With vdW-DF2, we obtain for TlGeSbI6 (space group P312) a calculated direct band gap of 1.703 eV.
With r2SCAN meta-GGA, we obtain for Cs3RbLi2P2 (space group Pm) (+3% uniaxial strain along [100]) a cell volume per atom of 35 Å³/atom.
Calculations on RbCl2F (space group P4/mmm) (-0.5% uniaxial strain along [100]) with r2SCAN meta-GGA (remark: without LO-TO splitting) yield a highest phonon wavenumber at q = 0 (without LO–TO splitting) of 447 cm^-1.
Calculations on Co3Al2Ge (space group Cmmm) (on the lattice of Co3Ga2Ge) with rev-vdW-DF2 yield a net spin moment of 0.2 μB/atom.
Calculations on monoclinic Ba4AsI5 (space group C2/m, No. 12) with HSE06 hybrid DFT yield a lowest zone-centre optic mode frequency (negative when imaginary) of 19.17 cm^-1.
With DFT (PBEsol), we obtain for monoclinic ordered Pb2MgS1.5Se1.5 (space group C2/m, No. 12) a hole effective mass m_h* harmonically averaged over directions of 0.230 m₀.
With r2SCAN meta-GGA, we obtain for triclinic Cu2SrSiS3Se (space group P1, No. 1) a lowest zone-centre optic mode frequency (negative when imaginary) of 45.16 cm^-1, a ⟨ε_∞⟩ of 5.982 and a polarization-averaged long-wavelength refractive index of 2.446.
Calculations on KRbSe (space group F-43m) with rSCAN yield a heat of formation of -1.2 eV per atom.
Calculations on WAlS4 (space group Cmmm) (+1.8% shear strain between [100] and [001]) with MACE-MPA-0 (machine-learned potential) yield a lowest zone-centre optic mode frequency (negative when imaginary) of -106.9 cm^-1.
With HSE06 hybrid DFT, we obtain for trigonal YCdKF6 (space group P312, No. 149) a bulk modulus of 26 GPa.
With r2SCAN meta-GGA, we obtain for monoclinic La3Sr3P3Te2Se (space group Cm, No. 8) a hole effective mass m_h* harmonically averaged over directions of 0.561 m₀, a maximum phonon frequency at Γ (simulation cell) of 247.8 cm^-1 and an alloy formation enthalpy from the R3m parent compounds SrLaPSe and SrLaPTe of 8.719 meV/atom.
With PET-OMat-S (machine-learned potential), we obtain for tetragonal GaAgGeSe4 (space group I-4, No. 82) an isotropic shear modulus μ (Hill approximation) of 17.27 GPa, a Hill-averaged Young's modulus of 43.37 GPa, a C11 of 43.15 GPa, a C12 of 18.94 GPa, a C13 of 24.23 GPa and a C33 of 46.12 GPa.
Calculations on cubic Ni3RuSi8 (space group Pm-3m, No. 221) with GFN1-xTB (tight binding) yield an isotropic shear modulus μ (Hill approximation) of 13.79 GPa, a Hill-averaged Young's modulus of 39.70 GPa, a C11 of 114.8 GPa, a C12 of 107.3 GPa, a C44 of 30.45 GPa and a ν (Hill average) of 0.440.
With r2SCAN+D3(BJ)-ATM, we obtain for Na2YBiTe2Se2 (space group P2/m) a cell volume per atom of 29 Å³/atom.
With DFT (PBEsol), we obtain for CdTa3B8 (space group P6/mmm) a lowest zone-centre optic mode frequency (negative when imaginary) of -66.79 cm^-1.
Calculations on tetragonal CoTa4Si (space group I422, No. 97) with DFT (PBEsol) yield a bulk resistivity at room temperature of 71 micro-ohm cm.